Interstitial Ar (Ar$_{\mathrm{i}}$) diffusion in iridium oxide (IrO$_2$) (space group P4$_2$/mnm, tetragonal) (slowest diffusion direction, parallel to the (001) plane) was studied in RPBE + harmonic transition-state theory on rescaled r²SCAN geometries and vibrations (remark: not checked against measurements; the small cell strains the saddle, raising its energy; most of the impurity would be trapped at vacancies, so a measured diffusivity would be lower), where its log₁₀ D (D in m²/s) at 100 °C equals -34.9, its log₁₀ D (D in m²/s) at 400 °C equals -22.1, its log₁₀ D (D in m²/s) at 800 °C equals -16.2, its activation energy for diffusion from the Arrhenius slope at 400 °C equals 2.12 eV and its log10 D$_0$ (D$_0$ in m²/s, T = 400 °C) equals -6.2. Within r²SCAN + harmonic transition-state theory, interstitial P (P$_{\mathrm{i}}$) diffusion in titanium trialuminide (TiAl$_3$) (space group I4/mmm, tetragonal) (phosphorus substitutes for and ejects a lattice aluminum atom during migration, along [001], where diffusion is fastest) (remark: not checked against measurements; most of the impurity would be trapped at vacancies, so a measured diffusivity would be lower) is found to have a log₁₀ D (D in m²/s) at 100 °C of -25.3, a log₁₀ D (D in m²/s) at 400 °C of -16.4, a log₁₀ D (D in m²/s) at 800 °C of -12.4, an activation energy for diffusion from the Arrhenius slope at 400 °C of 1.46 eV and a log10 D$_0$ (D$_0$ in m²/s, T = 400 °C) of -5.5. an excess boron atom in a-Ta$_2$N (averaged over cells, tunneling neglected) was studied in PBEsol + harmonic transition-state theory on rescaled r²SCAN geometries and vibrations (remark: not checked against measurements; a most stable site has a host atom moved to another place, and a lower one may have been missed; an unconverged hop may be higher; a site's energy may be too low, if the glass itself settled; for H in metallic glasses such barriers are mostly above the measured ones; a learned potential made the glass; may be off by several orders of magnitude), where its log₁₀(D/m² s⁻¹) at 25 °C equals -59.1, its log₁₀(D/m² s⁻¹) at 100 °C equals -48.5 and its log₁₀(D/m² s⁻¹) at 400 °C equals -29.8. Within PBEsol + harmonic transition-state theory on rescaled r²SCAN geometries and vibrations, an extra C atom in amorphous Ti47N33O20 (mean over cells, no tunneling) (remark: not checked against measurements; a site's energy may be too low, if the glass itself settled; a most stable site has a host atom moved to another place, and a lower one may have been missed; an unconverged hop may be higher; the chain of hops may not join up in DFT; for H in metallic glasses such barriers are mostly above the measured ones; a learned potential made the glass; may be off by several orders of magnitude) is found to have a log₁₀(D/m² s⁻¹) at 25 °C of -82.3, a log₁₀(D/m² s⁻¹) at 100 °C of -67.1 and a log₁₀(D/m² s⁻¹) at 400 °C of -40.1. Within r²SCAN + harmonic transition-state theory, interstitial S (S$_{\mathrm{i}}$) diffusion in tungsten disilicide (WSi$_2$) (space group I4/mmm, tetragonal) (easiest diffusion direction, lying in (001)) (remark: not checked against measurements; most of the impurity would be trapped at vacancies, so a measured diffusivity would be lower) is found to have a log₁₀ D (D in m²/s) at 100 °C of -20.3, a log₁₀ D (D in m²/s) at 400 °C of -14.1, a log₁₀ D (D in m²/s) at 800 °C of -11.2, an activation energy for diffusion from the Arrhenius slope at 400 °C of 1.02 eV and a log10 D$_0$ (D$_0$ in m²/s, T = 400 °C) of -6.4. an excess sulfur atom in a-WN (averaged over cells, tunneling neglected) was studied in PBEsol + harmonic transition-state theory on rescaled r²SCAN geometries and vibrations (remark: not checked against measurements; an unconverged hop may be higher; the glass itself settled at a site, which makes this unsure; a most stable site has a host atom moved to another place, and a lower one may have been missed; for H in metallic glasses such barriers are mostly above the measured ones; a learned potential made the glass; may be off by several orders of magnitude), where its log₁₀(D/m² s⁻¹) at 25 °C equals -83.8, its log₁₀(D/m² s⁻¹) at 100 °C equals -68.4 and its log₁₀(D/m² s⁻¹) at 400 °C equals -41.0. F migration by the interstitial mechanism in ZrB2 (space group P6/mmm) (in the fastest direction, within the (001) plane) was studied in r²SCAN + harmonic transition-state theory (remark: not checked against measurements; most of the impurity would be trapped at vacancies, so a measured diffusivity would be lower), where its log₁₀ D (D in m²/s) at 100 °C equals -24.0, its log₁₀ D (D in m²/s) at 400 °C equals -16.2, its log₁₀ D (D in m²/s) at 800 °C equals -12.5, its activation energy for diffusion from the Arrhenius slope at 400 °C equals 1.31 eV and its log10 D$_0$ (D$_0$ in m²/s, T = 400 °C) equals -6.3. Within r²SCAN + harmonic transition-state theory, an excess helium atom in a-TiN (averaged over cells, tunneling neglected) (remark: not checked against measurements; for H in metallic glasses such barriers are mostly above the measured ones; a learned potential made the glass; may be off by several orders of magnitude) is found to have a log₁₀(D/m² s⁻¹) at 25 °C of -43.6, a log₁₀(D/m² s⁻¹) at 100 °C of -36.2 and a log₁₀(D/m² s⁻¹) at 400 °C of -23.1. Interstitial O (O$_{\mathrm{i}}$) diffusion in tantalum disilicide (TaSi$_2$) (space group P6$_2$22, hexagonal) (easiest diffusion direction, lying in (001)) was studied in r²SCAN + harmonic transition-state theory (remark: not checked against measurements; reaching this path from the most stable site may cost more), where its log₁₀ D (D in m²/s) at 100 °C equals -13.0, its log₁₀ D (D in m²/s) at 400 °C equals -10.3, its log₁₀ D (D in m²/s) at 800 °C equals -9.0, its activation energy for diffusion from the Arrhenius slope at 400 °C equals 0.45 eV and its log10 D$_0$ (D$_0$ in m²/s, T = 400 °C) equals -6.9. Within RPBE + harmonic transition-state theory on rescaled r²SCAN geometries and vibrations, interstitial S (S$_{\mathrm{i}}$) diffusion in tungsten carbide (WC) (space group P-6m2, hexagonal) (kick-out configuration with S in place of C at the energy minimum, transport in the fastest direction, lying within the (001) plane) (remark: not checked against measurements; the small cell strains the saddle, raising its energy; a lower path may have been missed; most of the impurity would be trapped at vacancies, so a measured diffusivity would be lower) is found to have a log₁₀ D (D in m²/s) at 100 °C of -61.0, a log₁₀ D (D in m²/s) at 400 °C of -36.8, a log₁₀ D (D in m²/s) at 800 °C of -25.7, an activation energy for diffusion from the Arrhenius slope at 400 °C of 4.01 eV and a log10 D$_0$ (D$_0$ in m²/s, T = 400 °C) of -6.8. Within PBEsol + harmonic transition-state theory on rescaled r²SCAN geometries and vibrations, interstitial N (N$_{\mathrm{i}}$) diffusion in niobium trialuminide (NbAl$_3$) (space group I4/mmm, tetragonal) ([001] direction, where diffusivity is lowest) (remark: not checked against measurements) is found to have a log₁₀ D (D in m²/s) at 100 °C of -24.4, a log₁₀ D (D in m²/s) at 400 °C of -16.0, a log₁₀ D (D in m²/s) at 800 °C of -12.1, an activation energy for diffusion from the Arrhenius slope at 400 °C of 1.39 eV and a log10 D$_0$ (D$_0$ in m²/s, T = 400 °C) of -5.6. Within r²SCAN + harmonic transition-state theory, an extra O atom in amorphous Ti42Si8N50 (mean over cells, no tunneling) (remark: not checked against measurements; the glass itself settled at a site, which makes this unsure; a saddle's energy may be too low, if the glass itself settled; a most stable site has a host atom moved to another place, and a lower one may have been missed; for H in metallic glasses such barriers are mostly above the measured ones; a learned potential made the glass; may be off by several orders of magnitude) is found to have a log₁₀(D/m² s⁻¹) at 25 °C of -60.2, a log₁₀(D/m² s⁻¹) at 100 °C of -49.4 and a log₁₀(D/m² s⁻¹) at 400 °C of -30.3. Interstitial Cl (Cl$_{\mathrm{i}}$) diffusion in tantalum diboride (TaB$_2$) (space group P6/mmm, hexagonal) (direction of slowest transport, nearly the same in all directions) was studied in RPBE + harmonic transition-state theory on rescaled r²SCAN geometries and vibrations (remark: not checked against measurements; the real crystal is probably full of vacancies, unlike this ideal one; the small cell strains the interstitial, raising its energy; the small cell strains the saddle, raising its energy; most of the impurity would be trapped at vacancies, so a measured diffusivity would be lower), where its log₁₀ D (D in m²/s) at 100 °C equals -19.6, its log₁₀ D (D in m²/s) at 400 °C equals -13.6, its log₁₀ D (D in m²/s) at 800 °C equals -10.8, its activation energy for diffusion from the Arrhenius slope at 400 °C equals 0.99 eV and its log10 D$_0$ (D$_0$ in m²/s, T = 400 °C) equals -6.2. F migration by the interstitial mechanism in TiC (space group Fm-3m) (at rest F takes a site of C and pushes that atom out) was studied in r²SCAN + harmonic transition-state theory (remark: not checked against measurements; one saddle of the network is mostly a move of host atoms, with an assumed prefactor; a lower path may have been missed; most of the impurity would be trapped at vacancies, so a measured diffusivity would be lower), where its log₁₀ D (D in m²/s) at 100 °C equals -69.6, its log₁₀ D (D in m²/s) at 400 °C equals -41.2, its log₁₀ D (D in m²/s) at 800 °C equals -28.0, its activation energy for diffusion from the Arrhenius slope at 400 °C equals 4.72 eV and its log10 D$_0$ (D$_0$ in m²/s, T = 400 °C) equals -5.8. Within RPBE + harmonic transition-state theory on rescaled r²SCAN geometries and vibrations, Cl migration by the interstitial mechanism in Ni2Al3 (space group P-3m1) (in the fastest direction, within the (001) plane) (remark: not checked against measurements; the lowest interstitial has a host atom off its site, which may take a high barrier to reach; in the undisturbed crystal it would dissolve less, bind to vacancies much more strongly and perhaps move faster; the barrier for three-dimensional diffusion is at rougher settings; one hop wasn't confirmed by a DFT saddle, so a barrier may be higher; reaching this path from the most stable site may cost more) is found to have a log₁₀ D (D in m²/s) at 100 °C of -20.5, a log₁₀ D (D in m²/s) at 400 °C of -14.5, a log₁₀ D (D in m²/s) at 800 °C of -11.8, an activation energy for diffusion from the Arrhenius slope at 400 °C of 0.99 eV and a log10 D$_0$ (D$_0$ in m²/s, T = 400 °C) of -7.1. Interstitial C (C$_{\mathrm{i}}$) diffusion in AlTi$_2$N (space group P6$_3$/mmc, hexagonal) (stable site: C in place of N, N pushed out, slowest path, the [001] direction) was studied in r²SCAN + harmonic transition-state theory (remark: not checked against measurements; the lowest interstitial has a host atom off its site, which may take a high barrier to reach; in the undisturbed crystal it would dissolve less, bind to vacancies more strongly and perhaps move faster; reaching this path from the most stable site may cost more), where its log₁₀ D (D in m²/s) at 100 °C equals -69.1, its log₁₀ D (D in m²/s) at 400 °C equals -40.9, its log₁₀ D (D in m²/s) at 800 °C equals -27.8, its activation energy for diffusion from the Arrhenius slope at 400 °C equals 4.69 eV and its log10 D$_0$ (D$_0$ in m²/s, T = 400 °C) equals -5.8. Within PBEsol + harmonic transition-state theory on rescaled r²SCAN geometries and vibrations, an excess argon atom in a-TaN (averaged over cells, tunneling neglected) (remark: not checked against measurements; a saddle's energy may be too low, if the glass itself settled; leaves out a cell with no converged saddle; for H in metallic glasses such barriers are mostly above the measured ones; a learned potential made the glass; may be off by several orders of magnitude) is found to have a log₁₀(D/m² s⁻¹) at 25 °C of -96.3, a log₁₀(D/m² s⁻¹) at 100 °C of -78.4 and a log₁₀(D/m² s⁻¹) at 400 °C of -46.7. Interstitial Cl (Cl$_{\mathrm{i}}$) diffusion in tantalum nitride (TaN) (space group P-6m2, hexagonal) (in its stable configuration Cl displaces N and occupies its site, along [001], where diffusion is fastest) was studied in RPBE + harmonic transition-state theory on rescaled r²SCAN geometries and vibrations (remark: not checked against measurements; the small cell strains the interstitial, raising its energy; the small cell strains the saddle, raising its energy; a lower path may have been missed; most of the impurity would be trapped at vacancies, so a measured diffusivity would be lower; reaching this path from the most stable site may cost more), where its log₁₀ D (D in m²/s) at 100 °C equals -55.6, its log₁₀ D (D in m²/s) at 400 °C equals -33.9, its log₁₀ D (D in m²/s) at 800 °C equals -23.8, its activation energy for diffusion from the Arrhenius slope at 400 °C equals 3.61 eV and its log10 D$_0$ (D$_0$ in m²/s, T = 400 °C) equals -6.8. F migration by the interstitial mechanism in NiSi2 (space group Fm-3m) was studied in RPBE + harmonic transition-state theory on rescaled r²SCAN geometries and vibrations (remark: not checked against measurements; most of the impurity would be trapped at vacancies, so a measured diffusivity would be lower), where its log₁₀ D (D in m²/s) at 100 °C equals -18.1, its log₁₀ D (D in m²/s) at 400 °C equals -12.8, its log₁₀ D (D in m²/s) at 800 °C equals -10.3, its activation energy for diffusion from the Arrhenius slope at 400 °C equals 0.88 eV and its log10 D$_0$ (D$_0$ in m²/s, T = 400 °C) equals -6.2. Within PBEsol + harmonic transition-state theory on rescaled r²SCAN geometries and vibrations, interstitial F (F$_{\mathrm{i}}$) diffusion in titanium diboride (TiB$_2$) (space group P6/mmm, hexagonal) ([001] direction, where diffusivity is lowest) (remark: not checked against measurements; most of the impurity would be trapped at vacancies, so a measured diffusivity would be lower) is found to have a log₁₀ D (D in m²/s) at 100 °C of -37.8, a log₁₀ D (D in m²/s) at 400 °C of -23.5, a log₁₀ D (D in m²/s) at 800 °C of -16.9, an activation energy for diffusion from the Arrhenius slope at 400 °C of 2.38 eV and a log10 D$_0$ (D$_0$ in m²/s, T = 400 °C) of -5.7. Interstitial Br (Br$_{\mathrm{i}}$) diffusion in hafnium nitride (HfN) (space group Fm-3m, cubic) (in its equilibrium configuration Br kicks out a host N atom and occupies its site) was studied in r²SCAN + harmonic transition-state theory (remark: not checked against measurements; the small cell strains the interstitial, raising its energy; the small cell strains the saddle, raising its energy; most of the impurity would be trapped at vacancies, so a measured diffusivity would be lower), where its log₁₀ D (D in m²/s) at 100 °C equals -44.2, its log₁₀ D (D in m²/s) at 400 °C equals -27.7, its log₁₀ D (D in m²/s) at 800 °C equals -20.1, its activation energy for diffusion from the Arrhenius slope at 400 °C equals 2.74 eV and its log10 D$_0$ (D$_0$ in m²/s, T = 400 °C) equals -7.2. Within PBEsol + harmonic transition-state theory on rescaled r²SCAN geometries and vibrations, interstitial B (B$_{\mathrm{i}}$) diffusion in tungsten (W) (space group Pm-3n, cubic) (remark: the same calculation in r2SCAN missed its lab check on diffusivities) is found to have a log₁₀ D (D in m²/s) at 100 °C of -15.4, a log₁₀ D (D in m²/s) at 400 °C of -11.5, a log₁₀ D (D in m²/s) at 800 °C of -9.7, an activation energy for diffusion from the Arrhenius slope at 400 °C of 0.65 eV and a log10 D$_0$ (D$_0$ in m²/s, T = 400 °C) of -6.6. Within r²SCAN + harmonic transition-state theory, an excess oxygen atom in a-Mo$_2$C (averaged over cells, tunneling neglected) (remark: not checked against measurements; a most stable site has a host atom moved to another place, and a lower one may have been missed; for H in metallic glasses such barriers are mostly above the measured ones; a learned potential made the glass; may be off by several orders of magnitude) is found to have a log₁₀(D/m² s⁻¹) at 25 °C of -47.8 and a log₁₀(D/m² s⁻¹) at 100 °C of -39.6. an extra N atom in amorphous Ti35Si22N43 (mean over cells, no tunneling) was studied in RPBE + harmonic transition-state theory on rescaled r²SCAN geometries and vibrations (remark: not checked against measurements; a most stable site has a host atom moved to another place, and a lower one may have been missed; exchange with the host's own atoms wasn't searched, and may be easier; for H in metallic glasses such barriers are mostly above the measured ones; a learned potential made the glass; may be off by several orders of magnitude), where its log₁₀(D/m² s⁻¹) at 25 °C equals -44.3, its log₁₀(D/m² s⁻¹) at 100 °C equals -36.7 and its log₁₀(D/m² s⁻¹) at 400 °C equals -23.2.